PbGeO₃ [Cm, No. 8]; r2SCAN meta-GGA (remark: doubtful: it includes the strain energy of another functional's geometry); enthalpy of formation -1.41 eV/atom
Pd [Fm-3m], (110) surface, 11.0 Å film; optB88-vdW; workfunction 5.04 eV [measured: work function = 5.2 eV (single crystal, (110) face, photoemission)]
Ni₄CdZnO₈ [F4̄3m, No. 216]; r2SCAN meta-GGA (remark: doubtful: it includes the strain energy of another functional's geometry); mixing energy relative to ZnNi₂O₄ and CdNi₂O₄ in the Fd3̄m structure 13.61 meV atom⁻¹
ScGaN₂ [R3m, No. 160], (112̄0) face, thickness t = 6.6 Å; DFT-LDA (remark: doubtful: it includes the strain energy of another functional's geometry); surface energy 1.70 J/m2
B₂CTe, Sb_Te in a sheet, with 25% antimony; DFT (PBEsol) (remark: doubtful: differences from other cells or methods may come from unequal k-meshes, smearings or other settings); workfunction 3.18 eV
Ta₂HfC₃ [P3̄m1, No. 164], (101̄0) face, thickness t = 8.3 Å; DFT (PBEsol); avg. NN distance r_NN 2.082 Å; z_max − z_min of the slab's atomic positions 7.022 Å; minimum distance between any two atoms 1.985 Å
Ag2AlInTe4 [C2]; RPBE (remark: doubtful: it includes the strain energy of another functional's geometry); mixing energy relative to AgInTe₂ and AgAlTe₂ in the I4̄2d structure 0.670 meV atom⁻¹
TaNbS₂Se₂, free-standing 2D crystal; r2SCAN meta-GGA (remark: doubtful); electronic density of states near the Fermi level (within about 0.4 eV) 0.620 states/eV per atom
GaRhNb₂ [Pmmm, No. 47], (110) face, thickness t = 6.9 Å; PW91; workfunction 4.70 eV
GeSSe [P-3m1], neutral Se vacancy, 54-atom cell, from the pure elements; PBE+D3(BJ); E_form 0.50 eV
Li₂SiGeTa₂O₁₀ [C2, No. 5]; DFT (PBEsol); density ρ 5.364 g/cc; avg. NN distance r_NN 1.786 Å; lattice parameter a 7.527 Å; length of lattice vector b 8.040 Å; unit cell dimension c 7.474 Å; conventional-cell β 119.4 deg
Zr₂HfN₃ [Immm, No. 71], O_N (site 1 of 2), with 6.67% oxygen; r2SCAN meta-GGA; lattice parameter a 3.226 Å; length of lattice vector b 4.559 Å; unit cell dimension c 9.700 Å; avg. dopant–NN distance (6 neighbors) 2.355 Å; ΔV_atom/V_atom 0.100 %
SnSe, thin (001)-oriented layer, roughly 12 angstroms thick; DFT-LDA; ionization potential 4.47 eV
Os₂LuSi₂ [I4/mmm, No. 139]; DFT (PBE); computed band gap 0.00 eV
GeP [C2/m], sheet, 1 layer; PBE+D3(BJ); ionization potential 5.62 eV
In [Im-3m], (001) surface, 7.4 Å film; r2SCAN meta-GGA; avg. NN distance r_NN 3.219 Å; z_max − z_min of the slab's atomic positions 5.443 Å; minimum distance between any two atoms 3.216 Å